First-principles data

Compound; Space group; System; Theory; Remark; D(E) averaged from about 0.2 eV below to about 0.2 eV above E_F [states/eV per atom]
Pt-Cu-Al compound Pt3CuAl6; P3m1, no. 156; (11-20) face, 8.4 Å slab; LDA; doubtful; 0.379